Simulation summary

We ran DFT-PBEsol on MnFeCo2Si2 in Pmc21, No. 26 (superlattice with 1/1 periodicity) and found that its D_calc is 7.063 g cm⁻³, its mean nearest-neighbour distance is 2.282 Å, its unit-cell parameter a is 3.570 Å, its unit cell dimension b is 6.742 Å, its lattice constant c is 5.564 Å and its avg. distance from Mn to its 15 NNs is 2.687 Å.

We ran DFT-HSE06 on NaLiTa2O6 in R3, No. 146 (superlattice with 1/1 periodicity) and found that its D_calc is 7.149 g cm⁻³, its mean nearest-neighbour distance is 1.978 Å, its unit-cell parameter a is 5.342 Å, its lattice constant c is 13.75 Å, its avg. distance from Li to its 6 NNs is 2.222 Å and its avg. distance from Na to its 6 NNs is 2.420 Å.

We ran DFT-PBEsol on Ca2Eu2As2O in I4/mmm (1 + 1 superlattice) and found that its D_calc is 5.727 g cm⁻³, its mean nearest-neighbour distance is 2.601 Å, its unit-cell parameter a is 4.509 Å, its lattice constant c is 15.68 Å, its nearest-neighbor distance averaged over Eu atoms is 2.686 Å and its nearest-neighbor distance averaged over Ca atoms is 2.255 Å.

We ran DFT-r2SCAN on Mg2Pt2AlGa in P-6m2, No. 187 (superlattice with 1/1 periodicity) and found that its D_calc is 9.235 g cm⁻³, its mean nearest-neighbour distance is 2.647 Å, its unit-cell parameter a is 4.380 Å, its lattice constant c is 5.796 Å, its avg. distance from Ga to its 3 NNs is 2.529 Å and its avg. distance from Al to its 3 NNs is 2.529 Å.